With r²SCAN, we obtain for RbNb4O6 (P4/mmm) a mean screening shift of the O 1s core level of 0.56 eV.
Calculations on KReO4(CO2) (I-4) (element: O) with r²SCAN yield a mean screening shift of the O 1s core level of 2.97 eV.